First-principles data

* amorphous InGaZnO4 of low density (4.75 g/cm³), O atom (bonded to 3 Ga at 1.84 to 1.92 Å), defect-free, quenched sample 7: HSE06 on r2SCAN geometries (remark: such values missed their lab check; a learned potential made the glass) NQCC C_Q for ¹⁷O 5.84 MHz
* methylated a-SiO2 slab modeling SiOCH, bearing 2.8 Si-CH3 groups and 1.4 OH groups per nm², reaction OH* + HexSH → C6H13S* + H2O (HexSH = hexanethiol), surface cell area 1.45 nm²: HSE06-D3(BJ)//r2SCAN+rVV10 (remark: r2SCAN+rVV10 missed its lab check on barriers; one patch of a glass that a learned potential made; the slab may have a lower form) transition-state energy relative to the adsorbed state 1.75 eV, ΔE‡ relative to the separated reactants 0.76 eV